First-principles data

Ge2SbAsTe5 (space group P3m1) by PBE0@PBE (remark: doubtful: the step to a band edge, which was taken from another method's bands, may not hold here) => calculated minimum vertical band gap 0.985 eV
B6N5P (space group Cm), (001)-plane biaxial strain: +1.6%, cell clamped out of plane by DFT-LDA (remark: doubtful: the gap is so narrow that the bands may be crossed or inverted) => calculated minimum vertical band gap 0.041 eV
Cs2TiCl6 (space group Fm-3m), external pressure of 2 GPa by r²SCAN => calculated minimum vertical band gap 2.565 eV
Pb2Bi2Te5 (space group Cm) by HSE => calculated minimum vertical band gap 0.422 eV
ZrTiSn2S8, two-dimensional (2D) nanosheet, biaxial in-plane strain ε = +3% by r²SCAN => calculated minimum vertical band gap 1.318 eV
Pb2SnTi3O9 (space group P-3m1) by HSEsol => calculated minimum vertical band gap 2.421 eV
ZrSi2O6 (space group C2) by PBE0@PBE => calculated minimum vertical band gap 7.990 eV
rock-salt TlBr (space group Fm-3m), on the lattice of TlCl by PBE+SOC => calculated minimum vertical band gap 1.635 eV [experiment: unstrained TlBr (Pm-3m): smallest direct gap = 3.02 eV]